Mg3NbSbO8 (R3m) by OFR2 → energy of mixing ΔE_mix (reference states: Mg3Sb2O8 and Mg3Nb2O8, both in space group R-3m) -1.331 meV per atom